Calculated properties

Compound	System	Method	Result
gas-phase abstraction Ru(EtCp)(dmpd) + OH → Ru(cyclo[C(CH2CH2)CHCHCHCH])(dmpd) + H2O	dmpd: 2,4-dimethylpentadienyl	ωB97X-D3(BJ)	Ru Hirshfeld charge (first product) 0.38 e; distance between the newly bonded O and H atoms in the second product 0.96 Å; Mayer's bond order for the new oxygen-hydrogen bond in the second-listed product 1.00; net charge on O in the second product from Hirshfeld population analysis -0.33 e
gas-phase reaction Ru(C2H5)Cp(CO)2 + Si(O)(OSiH3)3 → Ru(C2H4)Cp(CO)2 + Si(OH)(OSiH3)3	second reactant: a molecular model of a non-bridging oxygen, which is an Si-O radical; surface modeled: silica	ωB97X-D3(BJ)	Ru Hirshfeld charge (first product) 0.32 e; distance between the newly bonded O and H atoms in the second product 0.96 Å; Mayer's bond order for the new oxygen-hydrogen bond in the second-listed product 0.93; Hirshfeld charge of the reaction-site O atom in the second product -0.31 e
gas-phase abstraction Ru(C2H5)Cp(CO)2 + CH3 → Ru(C2H4)Cp(CO)2 + CH4	-	ωB97X-D3(BJ)	Ru Hirshfeld charge (first product) 0.32 e; distance between the newly bonded C and H atoms in the second product 1.10 Å; Mayer's bond order for the new carbon-hydrogen bond in the second-listed product 1.00; net charge on C in the second product from Hirshfeld population analysis -0.17 e
the gas-phase abstraction Ru(PhEt)(chd) + OH → Ru(cyclo[C(CH2CH2)CHCHCHCHCH])(chd) + H2O	PhEt: ethylbenzene, chd: 1,3-cyclohexadiene	ωB97X-D3(BJ)	Ru Hirshfeld charge (first product) 0.32 e; distance between the newly bonded O and H atoms in the second product 0.96 Å; Mayer's bond order for the new oxygen-hydrogen bond in the second-listed product 1.00; net charge on O in the second product from Hirshfeld population analysis -0.33 e